{"compound": "SnPtSe4", "space_group": "P-3m1", "system": "Fe substituting for Sn, 1 in 4", "method": "DFT-LDA", "remark": "doubtful: it includes the strain energy of another functional's geometry", "ΔE_sub [eV]": -0.27}